First-principles data

r²SCAN gives the (100) surface of HfTi2O (Cmmm) a vacuum work function of 4.0 eV. r²SCAN gives ordered InAs0.75P0.25 (P-43m) an E_form of -0.4 eV atom⁻¹. r²SCAN gives La2Ni4CuGe3 (P4mm) a mean atomic volume of 17 Å³/atom. r²SCAN predicts that the (105) surface of Mn2Pd3 (I4/mmm) has a hydrogen adsorption energy calculated with the r²SCAN functional of -0.46 eV, an oxygen adsorption energy calculated with the r²SCAN functional of -0.14 eV and a r2SCAN adsorption energy of H relative to that of O of -0.33 eV. r²SCAN gives the (114) surface of HfVAs (I4/mmm) a surface energy σ of 1.8 J/m². r²SCAN gives the (010) surface of ordered Mg0.5Zn0.5S (Pna2_1) (remark: on (010), next to S and Zn) an E_a(H2(g) dissociative adsorption, r2SCAN) of 1.193 eV, a r2SCAN E_act for H2_ads dissociation of 1.34 eV, a r2SCAN transition-state energy for H2 dissociation of 1.19 eV and a dissociative chemisorption energy of H2 with fragments on neighbouring sites at the r²SCAN level of 0.96 eV. a fit to the RPA's screening (on r2SCAN's bands) predicts that Cd2ZnTe2Se (Cmc2_1) has a range-separation parameter of the model dielectric function of 1.16 Å⁻¹. r2SCAN+rVV10 predicts that K3SiTe3 (C2/m) has an E_form of -1.0 eV atom⁻¹. r²SCAN gives TiNbB3 (Cmcm) an E_form of -1.0 eV atom⁻¹. r²SCAN predicts that the (211) surface of Pd8Se (I4/mmm) has a surface energy σ of 1.1 J/m². G0W0@r2SCAN predicts that Sn2SiSe6 (Ibam) has a computed electronic energy gap E_g in the G0W0 approximation of 2.28 eV. r2SCAN+D4 gives 1T-ZrSe2 (P-3m1) a sliding energy barrier of 2.07 meV/Å^2 and an energy barrier for interlayer sliding at the more resistant gap if two exist of 2.07 meV/Å^2. r2SCAN+U predicts that Bi2FeGaO6 (R3) has a modulus of rigidity (G) of 40 GPa and a Young's modulus of elasticity of 107 GPa. r2SCAN+D4 predicts that Au2Sb3 (P6_3/mmc) has a calculated density of 10.02 g cm⁻³, an energy above the convex hull of competing phases of 123 meV atom⁻¹ and a density of states at the Fermi level of 0.51 per eV per atom. r2SCAN (on a learned potential's structures, which DFT didn't relax again where its forces were small, with any size correction from that potential's own relaxations) predicts that BaCa2V2O8 (R-3) (ion: H, by: interstitial, directions: 3) has a hydrogen interstitial migration energy for three-dimensional diffusion of 0.516 eV. r2SCAN+rVV10 gives InSbTe3 (Pnma) a net magnetization of 0.0 μB per atom. r²SCAN predicts that interstitial He in PbZrO3 (Pbam) has a binding energy E_b of one inserted He atom of -1.12 eV, a change in cell volume induced by one extra helium atom of 7.7 Å³ and a net cell magnetic moment change ΔM for one added He atom of 0.00 μ_B. r2SCAN+U+rVV10 predicts that the (101) surface of VO (vanadium(II) oxide) (Pmmn) has a surface energy σ of 1.6 J/m². the study of adsorption in BEEF-vdW (on RPBE's structures) predicts that the (111) surface of L12 Fe3Ga has a Bayesian error estimate σ for the adsorption energy of oxygen (BEEF-vdW) of 0.20 eV. r²SCAN predicts that Bi7TaSi8O28 (P1) has a mean atomic volume of 14 Å³/atom. G0W0@r2SCAN predicts that pyrochlore yttrium hafnate (start: r²SCAN) has a minimum direct band gap E_g (G0W0 on r2SCAN) of 5.40 eV and a minimum direct gap minus fundamental gap from G0W0 on top of r2SCAN of 0.00 eV. an optimally tuned hybrid (PBE-based) gives K3BrCl2 (P-3m1) a short-range HFX fraction α_SR (tuned) of 53.8 % and a mean-square spread of the Wannier orbital chosen for optimal tuning of 1.79 Å². HSEsol predicts that MgTe2O5 (Pbcn) has a computed electronic band gap of 3.3 eV. r2SCAN+rVV10 predicts that Bi5Ir2O12 (C2/m) has a mean atomic volume of 14 Å³/atom. r2SCAN+rVV10 predicts that the (11-1) surface of Sn5Te6 (C2/m) has a surface energy σ of 0.3 J/m². HSEsol predicts that Bi17Sc6SbO36 (P1) has a computed electronic band gap E_g with SOC included of 3.13 eV, a calculated density of 7.98 g cm⁻³ and an energy above the convex hull of competing phases of 77 meV atom⁻¹. r²SCAN gives an O self-interstitial (O_{i}) in Zr2O (P312) a binding energy E_b of one inserted O atom of 5.25 eV, a change in cell volume induced by one extra oxygen atom of -0.2 Å³ and a net cell magnetic moment change ΔM for one added O atom of 0.00 μ_B. HSE predicts that ZnSiO3 (zinc metasilicate) (Cmme) has a computed electronic band gap of 5.4 eV. r²SCAN predicts that the (11-21) surface of BaY6Si3B6O24F2 (P3m1) (remark: may be polar) has a surface energy σ of 1.5 J/m². HSE predicts that ZnAlSbTe (Pmm2) has a computed lowest direct bandgap of 1.54 eV. r2SCAN+D4 gives tsumoite (bismuth monotelluride) a computed electronic band gap of 0.0 eV. r2SCAN+rVV10 gives Cs2Ga3(As3O10)(AsO4)2 (C2/c) a calculated density of 4.48 g cm⁻³, an energy above the convex hull of competing phases of -7 meV atom⁻¹ and a cohesive energy of 4.48 eV atom⁻¹. Experimentally, Cs2Ga3(As3O10)(AsO4)2 (monoclinic) has a density of 4.384 g/cm³ (single crystal, calculated from X-ray cell).